Computed values

O vacancy near the interface of SiO2 on Si3N4 (model 2), 2.2 Å into the amorphous SiO2 from interface 1, at a site bonded to 2 Si by r2SCAN (remark: one site in one model; the same calculation in HSE06 missed its lab check) => transition level above valence band of amorphous Si3N4 (0/-1) 3.45 eV